First-principles data

Within SevenNet-0 (machine-learned potential), Pt4NiCu3 (P4/mmm) is found to have a V/N of 13.9 Å³/atom.

CuAlPd2 (Pmmm) (3 + 3 superlattice) was studied in DFT-r2SCAN, where its DOS within ~0.4 eV of EF equals 0.265 states/eV per atom.